Calculated properties

When monoclinic InAl4ScN6 [C2/m] is calculated with r²SCAN (remark: doubtful), the energy of mixing from Sc5InN6 and Al5InN6 in the C2/m structure is 36.49 meV/atom.

We ran HSE06 on monoclinic InAl3Sc2N6 [C2/m] (remark: doubtful: it includes the strain energy of another functional's geometry) and found that its energy of mixing from Sc5InN6 and Al5InN6 in the C2/m structure is 151.8 meV/atom.